First-principles data

compound	space group	case	functional	remark	EA [eV]
orthorhombic BeN2Si	Pna2_1	(010)-oriented surface, 11.5 Å thick film	HSE06	-	2.36
rhombohedral Ga4InP2Sb3	R3m	(11-20)-oriented surface, 8.4 Å thick film	LDA	-	4.16
ferberite (FeO4W)	P2/c	(001)-oriented surface, 7.4 Å thick film	r2SCAN+rVV10	-	5.30
MgP2Zn2	-	(11-20) surface slab, roughly 8 angstroms thick, using the ordered phase's crystallographic axes, outermost zinc atoms replaced by cadmium	HSE06	-	3.61
Zr2PdSe6	C2/m	(100) surface, 9.9 Å film	HSE06	doubtful: this k-mesh is coarse for a metal	4.96
trigonal Ag2I6Te	P-31m	two-dimensional structure, 1L nanosheet	rVV10	-	4.58
tetragonal Se2Si	P-4m2	two-dimensional structure, 1L nanosheet	rVV10	-	3.85
RbLi2F3	I4/mmm	(100) surface, 3.8 Å film	PBEsol	-	1.12
orthorhombic CeIrSb	Pnma	(010)-oriented surface, 9.1 Å thick film	r²SCAN	-	3.70
Li2ZrF6	P-31m	(11-20) surface, 10.0 Å film	r2SCAN+rVV10	doubtful: the cell isn't fully relaxed	2.29
In3NAsSb	Cm	(010) surface, 4.1 Å film	HSE06	-	3.33
cubic Br6Rb2Re	Fm-3m	(111)-oriented surface, 12.1 Å thick film	PBEsol	not the ground state	4.37
CdGeK2Se4	-	(100) surface slab, roughly 8 angstroms thick, using the ordered phase's crystallographic axes, outermost selenium atoms replaced by tellurium	r²SCAN	-	3.63
tetragonal Fr2H2Pt	I4/mmm	(100)-oriented surface, 8.8 Å thick film	HSE06	-	1.33
Na2O3Ti	-	(001) surface slab, thickness ~8 Å, K replacing the outermost Na atoms	HSEsol	-	0.61
monoclinic F6Na3Sc	-	(001)-oriented surface, 4.1 Å thick film	HISS	-	0.89